First-principles data

When cinnabar (HgS) (space group #154) (uniaxial strain ∥ [0001]: +1.5%) is calculated with r2SCAN+D3(BJ), the strain averaged over the two transverse directions is -0.498 %. When TiBaLi$_{2}$O$_{4}$ (space group #121) (uniaxial strain ∥ [001]: -0.75%) is calculated with r²SCAN, the strain averaged over the two transverse directions is 0.185 %.